First-principles data

When MgCo$_{2}$P$_{2}$ (I4/mmm) is calculated with r2SCAN meta-GGA, the density is 5.34 g/cm³, the cohesive energy is 4.17 eV/atom and the states at Fermi level is 0.319 per eV per atom.
When MnTa$_{4}$N$_{5}$ (Cmcm) is calculated with r2SCAN meta-GGA, the density is 13.38 g/cm³, the energy above competing phases is 43 meV/atom, the cohesive energy is 7.08 eV/atom and the states at Fermi level is 0.08 per eV per atom.
We ran r²SCAN+U on Li2VIO7 (P1) and found that its density is 4.00 g/cm³.
When TiOsPt$_{2}$ (P4/mmm) is calculated with r2SCAN meta-GGA, the density is 17.78 g/cm³, the cohesive energy is 6.70 eV/atom and the states at Fermi level is 0.499 per eV per atom.
We ran r2SCAN meta-GGA on CaY2S4 (I-42d) and found that its density is 3.90 g/cm³, its energy above competing phases is 40 meV/atom and its cohesive energy is 5.55 eV/atom. When CaY2S4 (Yb3S4 type, Pnma) is measured, the density is 3.48 g/cm³ (low-temperature modification, X-ray).
When BaAu$_{4}$Ga$_{4}$ (I422) is calculated with r2SCAN meta-GGA, the density is 10.24 g/cm³, the energy above competing phases is -9 meV/atom, the cohesive energy is 3.47 eV/atom and the states at Fermi level is 0.17 per eV per atom.
When Lu2NpSc2Pt5 (Cmcm) is calculated with r2SCAN meta-GGA, the density is 13.43 g/cm³, the energy above competing phases is 36 meV/atom, the cohesive energy is 6.21 eV/atom and the states at Fermi level is 0.71 per eV per atom.
We ran r2SCAN meta-GGA on CdSO₃ (#14) and found that its density is 4.60 g/cm³, its energy above competing phases is 106 meV/atom and its cohesive energy is 3.86 eV/atom.
We ran r2SCAN meta-GGA on SrFe2O2S2 (P-3m1) and found that its density is 3.67 g/cm³, its energy above competing phases is 98 meV/atom and its cohesive energy is 4.79 eV/atom.
We ran r2SCAN meta-GGA on NaTaSe2 (P63/mmc) and found that its density is 7.45 g/cm³ and its cohesive energy is 4.62 eV/atom.
When RaWO$_{4}$ (I4$_{1}$/a) is calculated with r2SCAN meta-GGA, the density is 7.29 g/cm³, the energy above competing phases is -83 meV/atom and the cohesive energy is 6.29 eV/atom.
When Ba$_{2}$YWO$_{6}$ (Fm$\bar{3}$m) is calculated with r2SCAN meta-GGA, the density is 7.21 g/cm³, the energy above competing phases is 22 meV/atom, the cohesive energy is 6.45 eV/atom and the states at Fermi level is 0.30 per eV per atom.
We ran r2SCAN meta-GGA on CuNi$_{4}$O$_{5}$ (I4/m) and found that its density is 6.90 g/cm³, its energy above competing phases is 47 meV/atom and its cohesive energy is 4.71 eV/atom.
When FeCoOsSi (F$\bar{4}$3m) is calculated with r2SCAN meta-GGA, the density is 11.41 g/cm³, the cohesive energy is 5.83 eV/atom and the states at Fermi level is 0.189 per eV per atom.
When BaCdBiAs (I4/mmm) is calculated with r2SCAN meta-GGA, the density is 7.20 g/cm³, the cohesive energy is 2.84 eV/atom and the states at Fermi level is 0.091 per eV per atom.
When Ra3IBr5 (Imm2) is calculated with r²SCAN+rVV10, the density is 5.31 g/cm³, the energy above competing phases is 51 meV/atom and the cohesive energy is 3.94 eV/atom.
When CoFeCl4 (Imma) is calculated with r²SCAN+rVV10, the density is 3.43 g/cm³ and the cohesive energy is 3.64 eV/atom.
When CdAu(CN)$_{3}$ (P2$_{1}$/m) is calculated with r2SCAN meta-GGA, the density is 4.48 g/cm³, the energy above competing phases is 409 meV/atom and the cohesive energy is 4.86 eV/atom.
We ran r2SCAN meta-GGA on KNaO (P-62m) and found that its density is 2.71 g/cm³, its energy above competing phases is 64 meV/atom and its cohesive energy is 2.79 eV/atom.
When CsRb$_{3}$AuI$_{3}$ (Pm$\bar{3}$m) is calculated with r²SCAN+rVV10, the density is 4.06 g/cm³, the energy above competing phases is 64 meV/atom and the cohesive energy is 2.74 eV/atom.
We ran r2SCAN meta-GGA on Fe$_{2}$OCl$_{4}$ (P$\bar{1}$) and found that its density is 2.47 g/cm³, its energy above competing phases is 34 meV/atom and its cohesive energy is 3.68 eV/atom.
We ran r2SCAN meta-GGA on Li$_{13}$Sn$_{5}$ (P$\bar{3}$m1) and found that its density is 3.51 g/cm³, its energy above competing phases is -1 meV/atom, its cohesive energy is 2.48 eV/atom and its states at Fermi level is 0.17 per eV per atom. As measured, Li13Sn5 (P-3m1) has a density of 3.46 g/cm³.
When RuIr$_{3}$B$_{4}$ (P6$_{3}$/mmc) is calculated with r2SCAN meta-GGA, the density is 14.48 g/cm³, the cohesive energy is 6.79 eV/atom and the states at Fermi level is 0.31 per eV per atom.
When SiF$_{4}$ (I$\bar{4}$3m) is calculated with r²SCAN+D4, the density is 2.35 g/cm³. Measurements on SiF4 (I-43m) find a density of 2.12 g/cm³ (cubic).
We ran r²SCAN+U on KFe3O6·2H2O (P1) and found that its density is 3.45 g/cm³ and its energy above competing phases is 79 meV/atom.
When FeThI$_{5}$Br (P1) is calculated with r²SCAN+U, the density is 4.75 g/cm³ and the energy above competing phases is 62 meV/atom.
When LiAlSiO$_{4}$ (R3) is calculated with r2SCAN meta-GGA, the density is 2.13 g/cm³ and the cohesive energy is 6.02 eV/atom. In experiments on LiAlSiO4 (α-eucryptite), the density is 2.63 g/cm³ (natural mineral, specific gravity).
We ran r²SCAN+rVV10 on Cr$_{2}$VS$_{4}$ (C2/m) and found that its density is 4.07 g/cm³, its energy above competing phases is -34 meV/atom and its cohesive energy is 4.71 eV/atom.
When FeNi$_{3}$B$_{2}$ (Fmm2) is calculated with r2SCAN meta-GGA, the density is 8.04 g/cm³, the energy above competing phases is 49 meV/atom, the cohesive energy is 5.40 eV/atom and the states at Fermi level is 0.60 per eV per atom.
When Rh$_{4}$AsTe$_{7}$ (R3) is calculated with optB86b-vdW, the density is 8.62 g/cm³, the energy above competing phases is 27 meV/atom and the states at Fermi level is 0.68 per eV per atom.
When ScSb$_{2}$S$_{4}$I (P2$_{1}$/m) is calculated with r²SCAN+rVV10, the density is 4.30 g/cm³, the energy above competing phases is 26 meV/atom and the cohesive energy is 3.85 eV/atom.
We ran r²SCAN+rVV10 on RbVO3 (Pbcm) and found that its density is 3.68 g/cm³, its energy above competing phases is -20 meV/atom and its cohesive energy is 5.44 eV/atom.